Calculated properties

We ran HSE06 on Sc substituting for Sr (5-fold site) in Sr3Sn2O7 (Cmcm) (1 in 6) and found that its computed widest DOS gap near the Fermi level E_F is 3.575 eV and its computed energy separation between the highest filled and lowest empty states is 0.000 eV. We ran HSE06 on Al3Co2 (I4/mmm) and found that its computed band-gap energy is 0.00 eV.